When an O atom (bonded to 3 In and 1 Ga at 1.91 to 2.40 Å) in amorphous InGaZnO₄ (a-InGaZnO₄) (sample 8, generated by quenching, no defect introduced) is calculated with r2SCAN meta-GGA (remark: such values missed their lab check; a learned potential made the glass), the electric quadrupole coupling constant C_Q of the O-17 nucleus is 3.92 MHz and the η_Q is 0.86.